Computed values

## bixbyite indium oxide, substitutional P on the O site (PO), charge +2, spin 1/2, about C1 symmetry, nucleus: In with 4 O at 2.07 to 2.17 Å and 1 P at 2.36 Å, 2.36 Å from the atom with the most spin
PBEsol on HSE06 geometries results
remark: this charge is never the stable one; the isotropic part lacks core polarization
¹¹⁵In isotropic hyperfine constant: -72.9 MHz
¹¹⁵In dipolar hyperfine coupling T (A∥ = A_iso + 2T): 4.97 MHz